transition state in the aqueous cleavage of the Y-O bond of YCl2(H2O)-OY(OH)2(H2O) (a cluster model of Y2O3) by water, 3 further explicit waters, in pure water, hydrolysis; at this point: Y-O breaks by ωB97M-V/SMD//B3LYP-D4 -> Wiberg bond order (WBO) of the yttrium–oxygen bond to the leaving group 0.09, IAO net charge q(Y) of the central atom 1.20 e, IAO-derived partial atomic charge on the O being displaced -0.86 e
SiO* dissociation to O* and Si* on the Al/Co-terminated CoAl(110) surface by r2SCAN+rVV10//rev-vdW-DF2 (remark: not checked against measurements; the slab's lower magnetic state isn't used) -> energy change of the surface reaction, each species adsorbed on its own -0.12 eV
gaseous TiCp(OH), name: (cyclopentadienyl)(hydroxo)titanium by ωB97M-V//ωB97X-D3(BJ) (remark: not checked against measurements) -> vertical IP 6.18 eV, adiabatic ionization energy (AIE) 6.08 eV
the gas-phase dissociation BH(NH3) → BH + NH3 by CCSD(T)//ωB97X-D3(BJ) (remark: not checked against measurements; a ground state's spin is unsure; spin-contaminated) -> bond dissociation energy at 0 K 0.52 eV
the reaction Ti(NH2)Br2* → Ti(NH2)Br* + Br* on N/Ti-terminated TiN(100) by RPBE//rev-vdW-DF2 (remark: this method puts whole depositions too far uphill) -> energy change of the surface reaction, each species adsorbed on its own 0.50 eV
silicon-doped Pca2_1 HfO2 (6.25% of cation sites) with the dopants filling neighbouring cation planes perpendicular to the polar c axis successively, mechanically free Hf30Si2O64 cell, single-domain switching by way of Pbcm, oxygen traversing the cation layers by r²SCAN (remark: the same calculation in r2SCAN+rVV10 missed its lab check; real films switch at far lower fields) -> intrinsic Ec from the steepest slope of the path (forward) 28.0 MV/cm, intrinsic coercive field from max. dE/dP along the path, backward switching 29.1 MV/cm
gaseous IrOBr4⁺, singlet, rearranged, cation of: tetrabromooxoiridium by ωB97X-D3(BJ) -> zero-point vibrational energy 0.186 eV, harmonic frequency of the softest vibrational mode 29 cm⁻¹, highest harmonic frequency ω_max 1079 cm⁻¹
reaction CoF(OH)(g) + e⁻ → Co(OH)⁻(g) + F(g) by r2SCAN-D4//ωB97X-D3(BJ) (remark: not checked against measurements) -> 0 K thermochemical threshold energy 4.22 eV